Calculations on Zn3STe2 (C222, orthorhombic) with PBEsol yield an electron effective mass of 0.07 electron masses.
Calculations on HfTi2Zn2Al2 (C2/m) with HSE06 yield a density of states within about 0.4 eV of the Fermi level of 0.545 states/eV per atom.
Calculations on Ir2CoAl4 (P4/mmm) with r2SCAN+rVV10 yield a volume of 14.3 Å³ per atom.
Calculations on Bi2TeI (R-3m) (-0.8% biaxial strain in the (0001) plane) with r2SCAN+D3(BJ) yield an energy relative to the unstrained cell of 0.824 meV/atom and a mean in-plane stress, positive in tension of -0.428 GPa.
With PBEsol, we obtain for scandium vanadium tantalum oxide (ScVTa2O8) (P2, monoclinic) (+1.5% biaxial strain in the (001) plane) a density of states within about 0.4 eV of the Fermi level of 0.304 states/eV per atom, a spin polarisation near the Fermi level of 99.98 %, a largest spin moment on one atom of 1.755 μB, an energy relative to the unstrained cell of 4.816 meV/atom and a mean in-plane stress, positive in tension of 4.787 GPa.
Calculations on zinc aluminate spinel (Fd-3m, cubic) (+4.5% shear strain between [001] and [110]) with LDA yield a calculated band gap of 3.79 eV.
Calculations on AgCu (P4/mmm) with EAM (force field) (remark: without LO-TO splitting) yield a highest zone-center phonon of 208 cm⁻¹.
Calculations on chrome carbide (Cr3C2) (P4/mbm, tetragonal) (+0.5% biaxial strain in the (110) plane) with r2SCAN yield a strain normal to the (110) plane of -0.440 %.
With MACE-MPA-0 (machine-learned potential), we obtain for Ti4NbW3Cu4 intermetallic (P-1, triclinic) a formation energy of -0.11 eV per atom.
With BLYP, we obtain for MgCd7SeTe7 (Pmm2, orthorhombic) a calculated band gap of 0.76 eV.
With rev-vdW-DF2, we obtain for beta-indium monoselenide (-1% biaxial strain in the (0001) plane) a lowest optical phonon at the zone centre (negative if imaginary) of 11.00 cm⁻¹.
With SevenNet-0 (machine-learned potential), we obtain for Mn2IrCo2CuAl2 (I222, orthorhombic) a transverse speed of sound in a polycrystal of 1.982 km/s and an elastic Debye temperature of 286.4 K.
Calculations on carbon tetrabromide (CBr4) (I-42m, tetragonal) (at 3 GPa) with LDA yield an electron effective mass of 0.75 electron masses.
Calculations on rhodium cobalt nitride (RhCo3N) (Pm-3m, cubic) with r2SCAN yield an elastic constant C44 of 101.4 GPa, a largest spin moment on one atom of 1.835 μB, a Poisson's ratio (Hill average) of 0.308, a longitudinal speed of sound in a polycrystal of 6.509 km/s, a transverse speed of sound in a polycrystal of 3.427 km/s and an elastic Debye temperature of 518.0 K.
Calculations on ScPd2Ga intermetallic (Cmcm, orthorhombic) with HSE12s yield a density of states within about 0.2 eV of the Fermi level of 0.372 states/eV per atom.
With HSE06+D3, we obtain for C5H6N2O4 (P-1, triclinic) (at 3 GPa) a lattice constant a of 3.393 Å, a lattice constant b of 9.539 Å, a lattice constant c of 9.762 Å, a density of 1.869 g/cm³, a mean distance to the nearest neighbour of 1.103 Å and a shortest distance from C to its first shell of neighbours of 1.072 Å.